formula; symmetry; experiment; method; result
Mn3Cu3GeAs2; Pmmn; -; r²SCAN; formation enthalpy -0.21 eV per atom
MnO; Cccm; MnO (Fm-3m): ordered moment = 4.79 μB (for Mn); r2SCAN+U; "largest atomic magnetic moment 4.07 Bohr magnetons; spontaneous magnetization 0.00 T; energy of the lowest non-ferromagnetic order relative to the ferromagnetic state -89.3 meV per magnetic atom"
Na2CuAs; Cmcm; -; r2SCANh; computed band gap Eg 1.35 eV
Sr2ScRuO6; #12; -; r²SCAN; atomic volume 12.7 Å³ per atom
VMn2Rh; #225; -; GGA-PBE; "theoretical density 8.16 g/cm^3; energy of cohesion 4.88 eV per atom; total DOS at the Fermi energy 0.44 per eV per atom"
K2CuInP2; #72; -; r2SCAN+rVV10; computed band gap Eg 0.50 eV
LuZr2Ga3; Cmcm; -; r²SCAN; atomic volume 20.1 Å³ per atom
C4S4F6; #2; -; r2SCAN+D4; computed band gap Eg 0.96 eV